compound & space group & method & remark & E$_{mix}$ (ref. LuGaO$_{3}$ and ScGaO$_{3}$, both P63/mmc) [meV per atom] \\
\hline
LuScGa2O6 & P-3m1 & PW91 & doubtful: it includes the strain energy of another functional's geometry & 9.168 \\